AuTl2 (I4/mcm), r2SCAN-relaxed structure | PBEsol + Boltzmann transport with a constant mean free path (remark: the same calculation in r2SCAN missed its lab check) | ordinary Hall coefficient for B ∥ a and ωcτ ≪ 1 at 295 K (RH < 0 for electrons) -3.29 ×10⁻¹⁰ m³/C | normal Hall coefficient at 295 K in a weak magnetic field parallel to c (negative for n-type conduction) -1.15 ×10⁻¹⁰ m³/C | 295 K ordinary Hall coeff. (low field, avg. over directions, − for electrons, + for holes) -2.58 ×10⁻¹⁰ m³/C
gaseous Zr(C7H7)2Cl2 (C7H7 has SMILES C=Cc1cc[cH-]c1), from the crystal with space group C2/c, 2 formula units per primitive cell | rev-vdW-DF2 | molecular dipole moment 4.03 D | lowest harmonic frequency 24 cm⁻¹ | Zr-Cl bond length (avg.) 2.423 Å | Zr-C bond length (avg.) 2.535 Å
NbAs (I41md), free-standing 1.18 nm thick (001) film, 8 atomic layers, unlike faces with the top one Nb-terminated, with 8.3 Cl atoms/nm² adsorbed in an ordered layer on the top face | DFT-r2SCAN | Cl height above the topmost atom of the film 1.87 Å | d_min(Cl_ads–Nb) 2.55 Å
surface reaction CH3CH2OH* + Cl* ⟶ CH3CH2O* + HCl* on the W(110) slab | r2SCAN+rVV10//rev-vdW-DF2 (remark: not checked against measurements) | energy of reaction with all species adsorbed separately 0.92 eV
aqueous cleavage of the B-O bond of [B(OH)F2-OSiH3]⁻ (a cluster model of borosilicate glass) by water (helped by H3PO4), 3 more waters included explicitly, 1 mol dm⁻³ etchant, proceeds dissociatively | r2SCAN-D4/SMD//B3LYP-D4 (remark: this method missed its lab check) | Gibbs energy change ΔG for forming the prereaction complex from the separated reactants at 25 °C -4.6 kJ mol⁻¹ | Gibbs energy of the first transition state relative to the separated reactants (B-O breaks and H transfer, 25 °C) 59.9 kJ/mol | G_INT − ΣG(isolated reactants) at 25 °C for the bond-broken intermediate with the vacated site unoccupied 47.7 kJ mol⁻¹ | Gibbs free energy change from the separated reactants to the product complex at 25 °C 2.6 kJ mol⁻¹
bare Ru(0001) surface, C atom (in C4H11OSi; bonded to 3 H and Si, and to Ru of the surface) of reacted SiMe3(OEt) (split into C4H11OSi (on Ru) and CH3 (on Ru)), surface coverage 0.99 nm⁻² | r2SCAN on r2SCAN+rVV10 geometries (remark: other products may be lower) | Bader atomic charge q(C) in the electronic ground state -0.76 e | net Bader charge of the core-ionized carbon atom, core-hole charge included -1.37 e | Bader electrons gained by the adsorbate upon core-hole creation (overestimates the charge transfer) 0.63
iridium (Fm-3m), intrinsic stacking fault (ISF) on (111), ε∥ = +2% (biaxial, in-plane, tension positive) | LDA on r2SCAN geometries (remark: not checked against measurements) | planar fault energy 342 mJ/m²
wurtzite GaN with O replacing N at the 180° domain wall on (21-30), array of kinks spaced 2.5 cells apart on an IDB*, wall moves as the kinks move, defect of charge +1, wall area 87 Å²/defect | LDA on r2SCAN+rVV10 geometries (remark: not checked against measurements) | activation energy for motion of an equal area of pristine domain wall 1.146 eV